First-principles data

self-consistent phonons (a learned potential corrected by r2SCAN, on DFT's structure as the potential relaxed it when warm) predicts that stannite Cu2ZnGeS4 (space group I-42m) has a F_vib(300 K, SCPH, r2SCAN-corrected MLIP) of -7.4 meV per atom, a V(300 K) from SCPH with an ML potential corrected to r²SCAN of 18.72 A^3/atom, a vibrational anharmonicity σ at room temperature calculated by SCPH with an r2SCAN-corrected machine-learning force field of 0.27 and a degree of anharmonicity σ at room temperature from SCPH with a machine-learned potential corrected to r2SCAN, neglecting zero-point vibrations of 0.26.